First-principles data

| Formula | Space group | Theory | Remark | ΔEf [eV/atom] |
|---|---|---|---|---|
| cubic TiRhCu4 | F-43m | SCAN | - | -0.22 |
| cubic IrAg3 | Pm-3m | HSE06 | doubtful: it includes the strain energy of another functional's geometry | 0.49 |
| orthorhombic Ga6PAs5 | C222 | r2SCAN | - | -0.47 |
| monoclinic Ta2WMoC2 | Pm | LAK | doubtful: it includes the strain energy of another functional's geometry | -0.37 |
| tetragonal WMo2Ni | I4/mmm | RPA@PBEsol | doubtful: it includes the strain energy of another functional's geometry | 0.23 |
| tetragonal Ti2ZnGa | P4/mmm | LDA | - | -0.40 |
| monoclinic HfTi3S3Se5 | Pm | HSE06+D3(BJ) | doubtful: it includes the strain energy of another functional's geometry | -1.44 |
| orthorhombic LaHf2CoIr | Cmcm | BEEF-vdW | - | -0.52 |
| trigonal SnGe5Si2 | P3m1 | r2SCAN-L | doubtful: it includes the strain energy of another functional's geometry | 0.07 |
| Mg4Cu4AsP3 | I4mm | HSE06 | - | -0.50 |
| orthorhombic Rb2AuBr3Cl | Amm2 | r2SCAN+rVV10 | - | -1.42 |
| BaSn2S3 | I4/mmm | LDA | - | -1.04 |
| trigonal Ir7Rh2 | P-31m | HSE06 | - | -0.02 |
| monoclinic YLuSi2O7 | C2 | PBEsol | - | -3.29 |
| Ti3Te | Pm-3n | PBEsol | - | -0.42 |
| LaCd2 | P6/mmm | RPA@r2SCAN | doubtful: it includes the strain energy of another functional's geometry | -0.39 |
| cubic Ba2AlTaO6 | Fm-3m | PBEsol | - | -3.12 |
| orthorhombic Ga5AlN4Sb2 | Pmm2 | LDA | doubtful: it includes the strain energy of another functional's geometry | -0.35 |
| BaAgSn | P-6m2 | WC | - | -0.53 |
| cubic BaPdF6 | Fm-3m | SevenNet-0 (machine-learned potential) | - | -2.22 |
| NiSbSe | Pmn21 | PBEsol | - | -0.34 |
| trigonal Sn4Ge7Pb | P3m1 | r2SCAN | - | 0.13 |
| tetragonal TiTaGe | I4/mmm | r2SCAN+SOC | doubtful: it includes the strain energy of another functional's geometry | -0.52 |
| tetragonal YIr2B2C | I4/mmm | LDA | doubtful: it includes the strain energy of another functional's geometry | -0.61 |